First-principles data

| crystal | space group | case | theory | result |
|---|---|---|---|---|
| NbCdI4 | C2/m | - | rVV10 | electronic DOS in a window of about ±0.2 eV centered on the Fermi energy 0.745 states/eV per atom |
| ScZnIn | F-43m, no. 216 | - | optB88-vdW | electronic DOS in a window of about ±0.2 eV centered on the Fermi energy 0.229 states/eV per atom; average vF 3.562 10⁵ m/s |
| PbGa2Te4 | Cccm | - | DFT (r2SCAN) | ΔEf -0.4 eV per atom |
| RbYS2 | P63/mmc, no. 194 | under biaxial strain of +1.5% in the (10-10) plane | DFT (PBEsol) | lowest Γ-point phonon frequency excluding acoustic modes (imaginary reported as negative) 44.05 cm^-1 |